First-principles data

1. niobium silicide NbSi in Cmcm, (001)-oriented surface, outermost layer half a plane of NbSi, subsurface NbSi: r²SCAN surface formation energy 1.96 J/m^2
2. lithium strontium nitride LiSrN in P4₂/mmc, (101)-oriented surface, outermost layer half a plane of Li, subsurface Sr: r²SCAN displacement of surface lithium atoms away from the middle of the slab -0.41 Å
3. Cu₂Hg₀.₂₅Co₀.₇₅SnS₄ in I4̄2m, chemically disordered alloy: r²SCAN formation energy from the elements -0.44 eV per atom
4. aluminum arsenide AlAs, P diffusing interstitially, q = -1: r²SCAN ΔEm for 3D migration 1.02 eV